First-principles data

Q: What does HSE06 give for Ag2 Au4 Cd3 (C2/m)?
A: The density of states within about 0.4 eV of the Fermi energy is 0.239 states/eV per atom.

Task: estimate the r2SCAN result for FeCo2Ni5 (Cmmm).
Answer: density of states within about 0.4 eV of the Fermi energy 0.856 states/eV per atom, spin polarization ratio near the Fermi energy -69.12 %, Hill shear modulus 84.47 GPa, modulus of elasticity (Hill average) 223.7 GPa, largest atomic spin magnetic moment 3.024 μB and mixing enthalpy with respect to Cmmm Co₃Ni₅ and Cmmm Fe₃Ni₅ 6.224 meV atom⁻¹